DFT results

[r2SCAN meta-GGA] substitutional Y on the Ti site in amorphous Ti42C17N41, averaged over the different sites (remark: a learned potential made the glass): electrons lost by Y according to Bader charge analysis = 1.86 e, atomic volume of Y from Bader analysis = 12.1 Å^3, m_Y = 0.0 μB, d_NN of Y = 2.18 Å